Cs₂NaAsO₄ [P2₁/m, No. 11] by DFT-HSE06 => theoretical smallest direct band-gap energy Eg,dir 5.63 eV
BaPt [Cmcm, No. 63] by DFT-r2SCAN => enthalpy of formation -0.8 eV/atom